Q: What does r²SCAN give for a-Fe57Co21B17C5 (remark: a learned potential made the glass)?
A: The mass density is 7.571 g/cc, the average CN is 12.1, the average bond length is 2.446 Å and the formation energy is 0.0563 eV/atom.

Q: What does r2SCAN+rVV10 give for amorphous Ga13In9Se78 (remark: a learned potential made the glass)?
A: The mass density is 4.697 g/cc, the E-modulus is 21.9 GPa, the average bond length is 2.488 Å and the formation energy is -0.268 eV/atom.

Q: What does r2SCAN+rVV10 give for amorphous Ta52Ba19Ti17Nb12 oxide (remark: a learned potential made the glass)?
A: The mass density is 6.337 g/cc, the E-modulus is 78.6 GPa, the average cation coordination is 6.24, the average bond length is 2.199 Å and the formation energy is -3.14 eV/atom.

Q: What does r2SCAN+rVV10 give for non-crystalline SiO2-MgO-B2O3 (molar ratio 61.5:35.9:2.6) (remark: a learned potential made the glass)?
A: The mass density is 2.534 g/cc, the E-modulus is 74.7 GPa, the average cation coordination is 4.19, the average bond length is 1.770 Å and the formation energy is -2.94 eV/atom.

Q: What does r2SCAN+rVV10 give for non-crystalline HfO2-TiO2-ZrO2 (molar ratio 72:20:8) (remark: a learned potential made the glass)?
A: The mass density is 8.316 g/cc, the E-modulus is 151 GPa, the average cation coordination is 6.39, the average bond length is 2.083 Å and the formation energy is -3.65 eV/atom.

Task: estimate the r2SCAN+rVV10 result for amorphous Hf50La50 oxynitride with 23% N (remark: a learned potential made the glass).
Answer: mass density 7.749 g/cc, E-modulus 101 GPa, average cation coordination 6.11, average bond length 2.318 Å and formation energy -3.23 eV/atom

Q: What does r2SCAN+rVV10 give for non-crystalline In2O3-WO3-ZnO-SnO2 (molar ratio 42.9:27.1:20:10) (remark: a learned potential made the glass)?
A: The mass density is 6.875 g/cc, the E-modulus is 92.1 GPa, the average cation coordination is 5.50, the average bond length is 2.078 Å and the formation energy is -1.89 eV/atom.

Q: What does r²SCAN give for a-Ni63B24Ta13 (remark: a learned potential made the glass)?
A: The mass density is 10.17 g/cc, the average bond length is 2.431 Å and the formation energy is -0.196 eV/atom.

Task: estimate the r²SCAN result for a-Fe52Co24P24 (remark: a learned potential made the glass).
Answer: mass density 7.317 g/cc, average CN 12.0, average bond length 2.533 Å and formation energy -0.163 eV/atom

Q: What does r2SCAN+rVV10 give for non-crystalline Zr0.54Hf0.38Ba0.08O1.28N0.43 (remark: a learned potential made the glass)?
A: The mass density is 7.061 g/cc, the E-modulus is 131 GPa, the average cation coordination is 6.24, the average bond length is 2.208 Å and the formation energy is -3.12 eV/atom.

Task: estimate the r2SCAN+rVV10 result for non-crystalline Ge50S35Sn15 (remark: a learned potential made the glass).
Answer: mass density 4.551 g/cc, E-modulus 49.9 GPa, average CN 3.35, average bond length 2.495 Å and formation energy -0.113 eV/atom

Q: What does r2SCAN+rVV10 give for non-crystalline Al0.38Hf0.33Si0.29O1.36N0.3 (remark: a learned potential made the glass)?
A: The mass density is 5.353 g/cc, the E-modulus is 136 GPa, the average cation coordination is 4.81, the average bond length is 1.902 Å and the formation energy is -2.91 eV/atom.

Q: What does r2SCAN+rVV10 give for non-crystalline ZrO2-Al2O3-La2O3 (molar ratio 92.5:4.3:3.2) (remark: a learned potential made the glass)?
A: The mass density is 5.505 g/cc, the E-modulus is 139 GPa, the average cation coordination is 6.54, the average bond length is 2.145 Å and the formation energy is -3.65 eV/atom.

Q: What does r2SCAN+rVV10 give for non-crystalline In2O3-Ga2O3-GeO2 (molar ratio 67.3:19.6:13.1) (remark: a learned potential made the glass)?
A: The mass density is 6.427 g/cc, the E-modulus is 113 GPa, the average cation coordination is 5.37, the average bond length is 2.093 Å and the formation energy is -1.83 eV/atom.

Q: What does r2SCAN+rVV10 give for amorphous Zn50Al28Mg22 oxide (remark: a learned potential made the glass)?
A: The mass density is 4.265 g/cc, the E-modulus is 112 GPa, the average cation coordination is 4.29, the average bond length is 1.938 Å and the formation energy is -2.36 eV/atom.

Q: What does r2SCAN+rVV10 give for non-crystalline ZnO-SnO2-Ga2O3 (molar ratio 70.3:21.6:8.1) (remark: a learned potential made the glass)?
A: The mass density is 5.815 g/cc, the E-modulus is 108 GPa, the average cation coordination is 4.64, the average bond length is 1.995 Å and the formation energy is -1.68 eV/atom.

Q: What does r2SCAN+rVV10 give for non-crystalline ZrO2-HfO2 (37 mol% HfO2, balance ZrO2) (remark: a learned potential made the glass)?
A: The mass density is 7.016 g/cc, the E-modulus is 142 GPa, the average cation coordination is 6.55, the average bond length is 2.127 Å and the formation energy is -3.68 eV/atom.

Q: What does r2SCAN+rVV10 give for non-crystalline Te43Se30Ga17Ge10 (remark: a learned potential made the glass)?
A: The mass density is 5.051 g/cc, the E-modulus is 20.5 GPa, the average CN is 2.76, the average bond length is 2.565 Å and the formation energy is -0.206 eV/atom.

Task: estimate the r2SCAN+rVV10 result for amorphous Zn58Si20Sn12In10 oxide (remark: a learned potential made the glass).
Answer: mass density 5.100 g/cc, E-modulus 95.5 GPa, average cation coordination 4.48, average bond length 1.950 Å and formation energy -1.97 eV/atom

Q: What does r²SCAN give for a-Co56B24Hf12Zr8 (remark: a learned potential made the glass)?
A: The mass density is 9.251 g/cc, the average bond length is 2.514 Å and the formation energy is -0.183 eV/atom.

Task: estimate the r2SCAN+rVV10 result for non-crystalline Ga2O3-ZnO-SiO2 (molar ratio 47.1:27.9:25) (remark: a learned potential made the glass).
Answer: mass density 4.701 g/cc, E-modulus 99.3 GPa, average cation coordination 4.36, average bond length 1.860 Å and formation energy -2.13 eV/atom

Q: What does r2SCAN+rVV10 give for amorphous Ta55Nb39Zr6 oxide (remark: a learned potential made the glass)?
A: The mass density is 6.051 g/cc, the E-modulus is 80.6 GPa, the average cation coordination is 5.66, the average bond length is 1.966 Å and the formation energy is -2.98 eV/atom.

Task: estimate the r2SCAN+rVV10 result for non-crystalline Al2O3-SiO2-TiO2-B2O3 (molar ratio 20.7:33.3:33.3:12.7) (remark: a learned potential made the glass).
Answer: mass density 2.798 g/cc, E-modulus 84.6 GPa, average cation coordination 4.26, average bond length 1.730 Å and formation energy -3.01 eV/atom

Task: estimate the r2SCAN+rVV10 result for non-crystalline SnO2-ZnO-ZrO2 (molar ratio 65:30:5) (remark: a learned potential made the glass).
Answer: mass density 6.260 g/cc, E-modulus 119 GPa, average cation coordination 5.41, average bond length 2.050 Å and formation energy -1.81 eV/atom

Q: What does r2SCAN+rVV10 give for amorphous As50Ge14Sb5Se31 (remark: a learned potential made the glass)?
A: The mass density is 4.736 g/cc, the E-modulus is 26.1 GPa, the average CN is 2.85, the average bond length is 2.476 Å and the formation energy is -0.0152 eV/atom.

Task: estimate the r2SCAN+rVV10 result for amorphous Hf54Sc46 oxide (remark: a learned potential made the glass).
Answer: mass density 7.218 g/cc, E-modulus 160 GPa, average cation coordination 6.27, average bond length 2.110 Å and formation energy -3.77 eV/atom

Task: estimate the r2SCAN+rVV10 result for non-crystalline Al0.38Hf0.33Si0.29O1.68N0.09 (remark: a learned potential made the glass).
Answer: mass density 5.206 g/cc, E-modulus 114 GPa, average cation coordination 4.87, average bond length 1.888 Å and formation energy -3.18 eV/atom

Task: estimate the r2SCAN+rVV10 result for non-crystalline ZrO2-SiO2-Sc2O3 (molar ratio 52.6:42.1:5.3) (remark: a learned potential made the glass).
Answer: mass density 4.102 g/cc, E-modulus 104 GPa, average cation coordination 5.30, average bond length 1.975 Å and formation energy -3.35 eV/atom

Task: estimate the r2SCAN+rVV10 result for non-crystalline In2O3-GeO2-SnO2 (molar ratio 39.9:35:25.2) (remark: a learned potential made the glass).
Answer: mass density 6.233 g/cc, E-modulus 105 GPa, average cation coordination 5.48, average bond length 2.070 Å and formation energy -1.78 eV/atom

Task: estimate the r2SCAN+rVV10 result for non-crystalline Sb52Te40Ge8 (remark: a learned potential made the glass).
Answer: mass density 5.992 g/cc, E-modulus 27.2 GPa, average CN 2.87, average bond length 2.867 Å and formation energy 0.0547 eV/atom

Task: estimate the r²SCAN result for a-Co64P20Al16 (remark: a learned potential made the glass).
Answer: mass density 7.086 g/cc, average CN 11.9, average bond length 2.508 Å and formation energy -0.228 eV/atom

Q: What does r2SCAN+rVV10 give for non-crystalline Hf0.4Si0.31Al0.29O1.33N0.35 (remark: a learned potential made the glass)?
A: The mass density is 5.921 g/cc, the E-modulus is 146 GPa, the average cation coordination is 4.96, the average bond length is 1.933 Å and the formation energy is -2.88 eV/atom.